Crystal	Symmetry	Case	Method	Volume [Å³ per atom]
Y2O2Se	P-3m1	-	vdW-DF3-opt2	17
TiAl3-type Pd3In	-	(110) in-plane biaxial strain of -1%	r2SCAN	16
ordered Cd0.25Zn0.75Se	P-43m	-	PBEsol	24
Ge2SiN4	Fd-3m	(111) in-plane biaxial strain of +2%	PET-OMat-S (machine-learned potential)	10